Calculated properties

Co3PtAl4 (P4/mmm), Co-site Ir (IrCo) (site 3 of 3), 1 out of 12 | HSE06 | density of states within about 0.4 eV of the Fermi level: 0.237 states/eV per atom
Ca2NbN3 (C2/c) | TPSS | mean electron mass: 0.52 m_e
Pd3Ni3Ag2Sn4 (P2/m) | r2SCAN | density of states within about 0.4 eV of the Fermi level: 0.356 states/eV per atom
AlInGa10P8As4 (Cm) | PBEsol | mean electron mass: 0.09 m_e
CdHg2Se2Te (Cm), Te-site Br (BrTe), 1 out of 6 | OFR2 (remark: doubtful: it includes the strain energy of another functional's geometry) | substitution energy: -0.3 eV
Mo3B2 (P4/mbm), Mo-site Y (YMo) (12-fold site), 16.7% Y doping | HISS | density of states within about 0.4 eV of the Fermi level: 0.344 states/eV per atom
Sr2TiO3F2 (P4/nmm), (100) surface plane, 5.6 Å thick film | PBEsol | ionization energy: 5.6 eV
ZrCu3 (C2/m), neutral Cu vacancy (site 2 of 3), 36-atom cell, Zr-rich | PET-OMAD-S (machine-learned potential) | defect formation energy: 1.0 eV
Ti2Pt2Pd (P4/mbm), Pt-site Zn (ZnPt), 1 out of 12 | HSE06 | density of states within about 0.4 eV of the Fermi level: 0.367 states/eV per atom
Sc2Ir3Ga (P-3m1), (10-10) surface plane, 11.5 Å thick film | PBEsol | density of states within about 0.2 eV of the Fermi level: 0.501 states/eV per atom
MgCu2SbS4 (I-42m) | r2SCAN | density of states within about 0.4 eV of the Fermi level: 0.310 states/eV per atom
Na2MnSiSe4 (P-4), neutral Na vacancy (site 1 of 3), 32-atom cell | r2SCAN | mean outward shift of the defect site's first shell of neighbours: -0.197 Å | largest shift of a host atom: 0.617 Å